Computed values

MgHf5N6 (C2/m) by r²SCAN -> Fermi-level DOS including spin-orbit effects 0.23 per eV per atom, cohesive energy Ec including the spin-orbit interaction 6.88 eV atom⁻¹